Simulation summary

## Co4CuC4 (P-3m1)
r2SCAN results
volume: 8.8 Å³ per atom

## Ti2TaC (Fddd), no spin
r2SCAN results
volume: 14.6 Å³ per atom

## TaBeB (P63/mmc)
r2SCAN results
volume: 9.9 Å³ per atom

## Ti2MnNiSi2 (P2_1/m)
r2SCAN+rVV10 results
volume: 13.4 Å³ per atom